Simulation summary

When tetragonal BaCsSb$_4$Zn$_2$ (P4mm) is calculated with r2SCAN+rVV10, the ρ is 5.75 g/cc, the ΔE vs. competing phases is 46 meV atom⁻¹, the cohesive energy E$_c$ is 2.73 eV atom⁻¹ and the D(E$_F$) is 0.30 per eV per atom. We ran r2SCAN+rVV10 on Na5AgBi2 (I-42d) and found that its ρ is 5.26 g/cc, its ΔE vs. competing phases is 40 meV atom⁻¹, its cohesive energy E$_c$ is 2.12 eV atom⁻¹ and its D(E$_F$) is 0.00 per eV per atom. We ran DFT (r2SCAN) on tetragonal ordered K$_{0.5}$Na$_{0.5}$ReO$_4$ (I-4) and found that its ρ is 5.03 g/cc, its ΔE vs. competing phases is 11 meV atom⁻¹ and its cohesive energy E$_c$ is 5.32 eV atom⁻¹. When orthorhombic HgY$_2$ (Pnma) is calculated with DFT (r2SCAN), the ρ is 7.57 g/cc, the ΔE vs. competing phases is -56 meV atom⁻¹, the cohesive energy E$_c$ is 3.37 eV atom⁻¹ and the D(E$_F$) is 0.25 per eV per atom. We ran r2SCAN+U on orthorhombic V$_2$O$_5$ (divanadium pentoxide) (Fdd2) and found that its ρ is 2.38 g/cc and its ΔE vs. competing phases is 51 meV atom⁻¹. Experimentally, V2O5 (Pmmn) has a density of 3.357 g/cm³. We ran DFT (PBEsol) on trigonal BeGaGeNi$_2$ (P3m1) and found that its ρ is 7.32 g/cc and its D(E$_F$) is 0.26 per eV per atom. We ran DFT (r2SCAN) on monoclinic BBeLiO$_3$ (P2$_1$) and found that its ρ is 2.63 g/cc, its ΔE vs. competing phases is 47 meV atom⁻¹ and its cohesive energy E$_c$ is 6.00 eV atom⁻¹. We ran DFT (r2SCAN) on tetragonal BSi$_2$W$_5$ (I4/mcm) and found that its ρ is 15.15 g/cc, its ΔE vs. competing phases is 72 meV atom⁻¹, its cohesive energy E$_c$ is 7.07 eV atom⁻¹ and its D(E$_F$) is 0.40 per eV per atom.